Calculations on O on C's site with added H near the interface of nitrided SiO2 on the polar faces of 4H-SiC (d = 0.9 Å into 4H-SiC, interface 1, 4H-SiC (0001) (Si face)/nitrided SiO2) with HSE (remark: one site in one model) yield a net magnetic moment (spin only) in charge state 0 of 1 μB and a largest local magnetic moment by Hirshfeld analysis, on Si, charge state 0 of 0.38 μB.